First-principles data

[PBE0-D3(BJ)//ωB97X-D3(BJ)] gas-phase ion-pair formation e⁻ + SiF3(acac) → SiF2(acac)⁺ + F⁻ + e⁻, acac: acetylacetonato (remark: not checked against measurements): 0 K thermochemical limit for the reaction = 7.94 eV
[a collision-limit estimate on PBE0-D3(BJ)] gas-phase reaction PtF4 → PtF3 + F (remark: not checked against measurements; spin-orbit coupling is treated only roughly): log10 of an upper bound on the high-pressure rate constant in s⁻¹ at 200 °C = -13.9, log10 of an upper bound on the high-pressure rate constant in s⁻¹ at 300 °C = -8.4, log10 of an upper bound on the high-pressure rate constant in s⁻¹ at 400 °C = -4.6
[ωB97M-V//ωB97X-D3(BJ)] gaseous Ru(acac)3⁺, cation of: tris(acetylacetonato)ruthenium: lowest-energy spin multiplicity = 3
[PBEsol ΔSCF on r2SCAN+rVV10 geometries] clean (10-10) surface of AlN, C atom (in CH3; bonded to 3 H, and to Al of the surface) of reacted SiMe4 (split into C3H9Si (on Al and N) and CH3 (on Al)), surface coverage 1.08 nm⁻² (remark: its lab check passed, but had no case like this; other products may be lower): C 1s core-level binding energy (CLBE, from the surface's pre-adsorption vacuum level, aligned to one measured peak) = 287.94 eV
[r2SCAN+rVV10] clean (10-10) surface of GaN, lateral cell area of 0.99 nm²: highest occupied state of the slab's upper half relative to the vacuum level = -5.87 eV, LUMO level of the upper half of the slab relative to vacuum = -3.91 eV
[RPBE] HCl adsorbed on bare NiSi(010), in the setting Pnma, whose b is the shortest axis, coverage 0.89 per nm², intact (remark: not checked against measurements; the thin slab distorts; the surface is metastable, as it has a lower form; at best metastable, as a reacted form is lower in r2SCAN+rVV10): E_ads (negative for stable adsorption) = -0.04 eV
[r2SCAN on r2SCAN+rVV10 geometries] organosilicate glass (SiCOH) with two methyl groups to three Si (modelled as Si27C18O45H54), reaction Si-CH3 + H2S → Si-SH + CH4 of one molecule with one Si-CH3 bond, at one 1.83 Å bond picked as typical, with the attacked Si bonded to 3 O and 1 C, and the leaving C to 3 H and 1 Si at angles of 109°, 110° and 113° to the bond (remark: the same calculation in r2SCAN+rVV10 missed its lab check on reaction energies; the glass is a bond-switching model): ΔEr (free gas + empty glass → reacted glass + free gaseous byproduct, < 0 if favorable) = -0.63 eV
[PBE0-D3(BJ)//ωB97X-D3(BJ)] the gas-phase ion-pair formation e⁻ + Ir(Me-amd)2 → Ir(Me-amd)⁺ + Me-amd⁻ + e⁻, Me-amd: N,N'-dimethylacetamidinato (remark: not checked against measurements): 0 K thermochemical limit for the reaction = 9.40 eV